Task: estimate the r2SCAN+D4, with independent particles result for 1T-RhTe2 in P-3m1.
Answer: film k at 193 nm 1.30 and film RI at 193 nm 1.59

Q: What does r2SCAN with the gap of HSE06, with independent particles give for Na2AuBi in Cmcm?
A: The film k at 193 nm is 1.59 and the film RI at 193 nm is 1.09.

Q: What does r2SCAN, with independent particles give for Rb2Au4Cd5 in Fmmm?
A: The film k at 193 nm is 0.93 and the film RI at 193 nm is 0.82.

Task: estimate the r2SCAN, with independent particles result for K3Pd2O4 in Cmcm.
Answer: film k at 193 nm 1.25, film RI at 193 nm 1.43 and thickness for OD 3 at 193 nm 87 nm

Q: What does r2SCAN, with independent particles give for Ca8Ni in Fm-3m?
A: The film k at 193 nm is 1.18 and the film RI at 193 nm is 0.74.

Task: estimate the r2SCAN, with independent particles result for NbW2Mo8 in C2/m.
Answer: film k at 193 nm 3.30, film RI at 193 nm 1.04 and thickness for OD 3 at 193 nm 33 nm

Task: estimate the r2SCAN with the gap of HSE06, with independent particles result for BaCd(CO3)2 in R-3.
Answer: film k at 193 nm 0.04 and film RI at 193 nm 1.97

Q: What does r2SCAN with the gap of HSE06, with independent particles give for Cu3Nb2O8 in P-1?
A: The film k at 193 nm is 1.18 and the film RI at 193 nm is 2.65.

Task: estimate the r2SCAN+rVV10 with the gap of HSE06, with independent particles result for Cs2Tb6N2Te7 in C2/m.
Answer: film k at 193 nm 1.87 and film RI at 193 nm 2.10

Q: What does r2SCAN, with independent particles give for TiVN2 in R-3m?
A: The film k at 193 nm is 1.91, the film RI at 193 nm is 2.27 and the thickness for OD 3 at 193 nm is 54 nm.

Task: estimate the r2SCAN, with independent particles result for Hf3MnCo8 in R3m.
Answer: film k at 193 nm 2.16, film RI at 193 nm 1.38 and thickness for OD 3 at 193 nm 51 nm

Task: estimate the r2SCAN, with independent particles result for Ti3IrO in Cmcm.
Answer: film k at 193 nm 2.20, film RI at 193 nm 1.21 and thickness for OD 3 at 193 nm 50 nm